DFT results

rhombohedral Ni<sub>6</sub>Pt [R-3m], (11-20) surface plane, 3.8 Å thick film; DFT (PBEsol); density of states within about 0.2 eV of the Fermi level 1.753 states/eV per atom; spin polarisation near the Fermi level -74.40 %; largest spin moment on one atom 0.875 μB
InFeTi<sub>2</sub>, (110) film, thickness t ≈ 8 Å (ordered-cell indices); DFT (PBEsol); density of states within about 0.2 eV of the Fermi level 0.936 states/eV per atom
α-MoB, (100) surface plane, 7.8 Å thick film; HSE06 hybrid DFT; density of states within about 0.2 eV of the Fermi level 0.506 states/eV per atom
trigonal InCuAg<sub>4</sub> [P3m1], (11-20) surface plane, 4.4 Å thick film; r2SCAN meta-GGA (remark: doubtful); density of states within about 0.2 eV of the Fermi level 0.303 states/eV per atom
monoclinic Zn<sub>6</sub>Au<sub>2</sub>Pd [C2/m]; DFT-LDA; density of states within about 0.2 eV of the Fermi level 0.202 states/eV per atom
monoclinic ordered Hf<sub>0.5</sub>Ti<sub>0.5</sub>Se<sub>1.75</sub>Te<sub>0.25</sub> [Pm], sheet, 1 layer thick; DFT-LDA; density of states within about 0.2 eV of the Fermi level 0.287 states/eV per atom
cubic AlFeRuTi [F-43m]; BEEF-vdW; density of states within about 0.2 eV of the Fermi level 0.932 states/eV per atom; mean Fermi velocity 2.486 10⁵ m/s; spin polarisation near the Fermi level -55.88 %; largest spin moment on one atom 0.816 μB
WTaC<sub>2</sub>, (11-20) film, around 7 Å in thickness; DFT (PBEsol); density of states within about 0.2 eV of the Fermi level 0.562 states/eV per atom
tetragonal Cu<sub>3</sub>Ni<sub>4</sub>Ti [I4/mmm], (100) surface plane, 3.6 Å thick film; DFT (PBEsol); density of states within about 0.2 eV of the Fermi level 0.703 states/eV per atom
CuAl5 [P4/mmm], (101) surface, 8.2 Å film; vdW-DF3-opt2; density of states within about 0.2 eV of the Fermi level 0.374 states/eV per atom
Nb2Cu [P4/nmm], (001) surface, 9.0 Å film; DFT (PBEsol); density of states within about 0.2 eV of the Fermi level 1.078 states/eV per atom
orthorhombic PdPt<sub>5</sub>Ge<sub>2</sub>Si [Amm2], (010) surface plane, 22.8 Å thick film; DFT-LDA; density of states within about 0.2 eV of the Fermi level 0.263 states/eV per atom
tetragonal CoLaSb<sub>2</sub> [P4/nmm], (100) surface plane, 10.9 Å thick film; HISS; density of states within about 0.2 eV of the Fermi level 0.236 states/eV per atom; spin polarisation near the Fermi level -2.65 %; largest spin moment on one atom 1.938 μB
tetragonal AlRu<sub>2</sub>Si [P4/mmm], (110) surface plane, 6.2 Å thick film; HSE06 hybrid DFT (remark: doubtful); density of states within about 0.2 eV of the Fermi level 0.273 states/eV per atom
Sc3Zr [P4/mmm]; r2SCAN+SOC; density of states within about 0.2 eV of the Fermi level 1.477 states/eV per atom; mean Fermi velocity 2.294 10⁵ m/s
cubic CoRuZrSc [F-43m], (110) surface plane, 11.2 Å thick film; DFT (PBEsol); density of states within about 0.2 eV of the Fermi level 0.760 states/eV per atom
orthorhombic TeSe [P2<sub>1</sub>2<sub>1</sub>2<sub>1</sub>], (010) surface plane, 9.9 Å thick film; TASK; density of states within about 0.2 eV of the Fermi level 0.231 states/eV per atom
orthorhombic SnCo<sub>2</sub>Zr<sub>2</sub> [Cmmm], (100) surface plane, 5.8 Å thick film; rev-vdW-DF2; density of states within about 0.2 eV of the Fermi level 0.950 states/eV per atom
AuPd, (100) film, t<sub>film</sub> ≈ 9 Å, surface ∥ parent {0001}_hex; DFT-LDA; density of states within about 0.2 eV of the Fermi level 0.812 states/eV per atom
trigonal Al<sub>6</sub>Cu<sub>3</sub>Mn [P3m1]; DFT (PBEsol); density of states within about 0.2 eV of the Fermi level 0.354 states/eV per atom; spin polarisation near the Fermi level -41.47 %; largest spin moment on one atom 1.584 μB
tetragonal ZnCo<sub>2</sub>Y<sub>3</sub> [P4/mmm], (110) surface plane, 4.7 Å thick film; DFT (PBEsol); density of states within about 0.2 eV of the Fermi level 1.192 states/eV per atom; spin polarisation near the Fermi level -24.63 %; largest spin moment on one atom 0.434 μB
tetragonal VTi<sub>2</sub>CN<sub>2</sub> [I4/mmm], (110) surface plane, 8.3 Å thick film; r2SCAN meta-GGA; density of states within about 0.2 eV of the Fermi level 0.474 states/eV per atom
orthorhombic InRuZr [Cmcm], (001) surface plane, 11.0 Å thick film; r2SCAN meta-GGA; density of states within about 0.2 eV of the Fermi level 0.855 states/eV per atom
hexagonal Nb<sub>4</sub>GeC<sub>2</sub>Sb [P-6m2], (11-20) surface plane, 8.2 Å thick film; HSE06 hybrid DFT; density of states within about 0.2 eV of the Fermi level 0.554 states/eV per atom
orthorhombic Pd<sub>3</sub>V<sub>2</sub> [Cmcm]; rev-vdW-DF2; density of states within about 0.2 eV of the Fermi level 1.316 states/eV per atom
Co4Ni5 [I4/mmm], (100) surface, 3.7 Å film; DFT-LDA; density of states within about 0.2 eV of the Fermi level 1.529 states/eV per atom; spin polarisation near the Fermi level -75.23 %; largest spin moment on one atom 1.887 μB
rhombohedral Bi<sub>2</sub>AsSe [R-3m], (10-10) surface plane, 10.6 Å thick film; r2SCAN meta-GGA; density of states within about 0.2 eV of the Fermi level 0.260 states/eV per atom
Pt3Au2 [R-3m], (0001) surface, 11.6 Å film; TASK (remark: doubtful: the average over energy may be far from the value at the Fermi level itself, and can even change the other way); density of states within about 0.2 eV of the Fermi level 0.731 states/eV per atom
AuAg4, (10-11) film, about 10 Å thick ({733} on the underlying cubic axes); OFR2; density of states within about 0.2 eV of the Fermi level 0.256 states/eV per atom
NbFeGe [Pnma], (010) surface, 5.7 Å film; DFT (PBEsol); density of states within about 0.2 eV of the Fermi level 0.759 states/eV per atom
rhombohedral Bi<sub>2</sub>AuSb [R-3m], (11-20) surface plane, 10.7 Å thick film; r2SCAN meta-GGA (remark: doubtful); density of states within about 0.2 eV of the Fermi level 0.384 states/eV per atom
monoclinic Sc<sub>5</sub>SeS<sub>5</sub> [C2/m], (100) surface plane, 10.9 Å thick film; DFT (PBEsol); density of states within about 0.2 eV of the Fermi level 0.496 states/eV per atom